| compound | space group | system | method | remark | result |
|---|---|---|---|---|---|
| thermal Ir ALD process (precursor: (1,5-cyclooctadiene)(ethylcyclopentadienyl)iridium(I), reactant: NH3, substrate: Ir(100)) | - | doses: 10 Pa for 2 s then 100 Pa for 10 s, with 5 s purges, cod: 1,5-cyclooctadiene | a mean-field microkinetic model on optB88-vdW//rev-vdW-DF2 (worse than guessing on published processes) | this model missed its lab check; the model has no sink for the precursor's carbon, so any that stays limits growth; no sign that the precursor is stable | maximum ALD window temperature in a 50–400 °C scan 400 °C |
| germanium | P63/mmc | hexagonal-diamond structure, in tension along [0001], other stresses relaxed | r2SCAN | - | length of the most stretched Ge–Ge bond at 12.5% tensile strain 2.737 angstrom; length of the most stretched Ge–Ge bond at 15% tensile strain 2.812 angstrom; length of the most stretched Ge–Ge bond at 17.5% tensile strain 2.889 angstrom; length of the most stretched Ge–Ge bond at 20% tensile strain 2.971 angstrom; length of the most stretched Ge–Ge bond at 22.5% tensile strain 3.071 angstrom |
| Ni2Al3 grown by thermal ALD on Al-terminated Ni2Al3(10-11) with the pulse sequence Ni(CH2CHCH2)Cp → Al(CH3)2Cl → H2 | - | doses: 10 Pa for 2 s then 100 Pa for 10 s then 100 Pa for 10 s, with 5 s purges | a mean-field microkinetic model on r2SCAN+rVV10//rev-vdW-DF2 (worse than guessing on published processes) | this model missed its lab check; growth from the precursor alone may be false; the model has no sink for the precursor's carbon, so any that stays limits growth; the cycles deposit an excess of the co-reactant's metal, with solid C favoured; the co-reactant alone keeps depositing its own metal | net growth per cycle (GPC) of Al at 400 °C 260 atoms/nm²; net growth per cycle (GPC) of Ni at 400 °C 0.00 atoms/nm² |
| ferroelectric orthorhombic hafnium(IV) oxide | - | Si-on-Hf substitution, net spin 1 μB at charge -1 and 0 μB at charge -2 | r2SCAN | - | generalized coordinate change ΔQ, charge states -1/-2 2.44 amu^½ Å; maximum ionic displacement between the -1 and -2 charge states 0.17 angstrom |
| amorphous In-Ga-Zn oxide (In:Ga:Zn = 1:4:1) | - | O atom (neighbours Ga at 1.91 Å (which has 5 O), In at 2.13 Å (5 O), In at 2.16 Å (6 O)), defect-free, quenched sample 4, 1 eV broadening, energy scale calibrated to ZnO's measured peak | LAK with a full core hole on r2SCAN geometries | not checked against measurements; a learned potential made the glass | oxygen K-edge photoabsorption cross section at peak 1 of 3 0.94 Mb; O K-edge absorption cross section at the 2nd of 3 peaks 0.54 Mb; photoabsorption cross-section σ at the 3rd of 3 O K-edge peaks 0.67 Mb |
| reaction [Sb(C2H3O2)(OH)2(H2O)] + C2H4O2 ⇌ [Sb(C2H3O2)2(OH)(H2O)] + H2O in aqueous solution | - | ligand, in any protonation state: acetate | PBE0-D3(BJ)/SMD//B3LYP-D4 with 12 explicit outer waters | not checked against measurements, and ωB97M-V/SMD's mean absolute error on binding constants is 2.5 log units | log K value for the reaction at 25 °C -0.6 |
| SiH3Cl on CoSi(100) with mixed Co/Si termination and an iPr-amd precoverage of 1.3 per nm² | - | 1.56 nm² cell, iPr-amd: N,N'-diisopropylacetamidinate | rev-vdW-DF2 | it may split as it lands | net adsorbate charge (Bader partitioning of the electron density) -0.29 e; Δφ on adsorption 0.13 eV; highest harmonic vibrational frequency of the adsorbate 2094 cm^-1 |
| the reaction HCOOH* → COOH* + H* on Rh(111) precovered with 9.9 F per nm² | - | 1.01 nm² cell | optB88-vdW//rev-vdW-DF2 | the same calculation in rev-vdW-DF2 missed its lab check on clean surfaces' barriers; the barrier may be too high, as the path starts above the reactants' lowest state; the clean surface's value is doubtful | ΔE_a,app (covered − clean), with gas-phase reference states -0.04 eV |